Calculated properties

Compound & Case & Method & Highest occupied molecular orbital energy at a separation of 1.1 Å [eV] & Highest occupied molecular orbital energy at a separation of 1.2 Å [eV] & Highest occupied molecular orbital energy at a separation of 1.3 Å [eV] & Highest occupied molecular orbital energy at a separation of 1.4 Å [eV] & Highest occupied molecular orbital energy at a separation of 1.5 Å [eV] & Highest occupied molecular orbital energy at a separation of 1.6 Å [eV] \\
\hline
pair of neutral Ti and Cu atoms in vacuum & lowest-energy electronic solution found & scalar-relativistic r2SCAN & -3.88 & -3.74 & -3.57 & -3.38 & -3.20 & -3.03 \\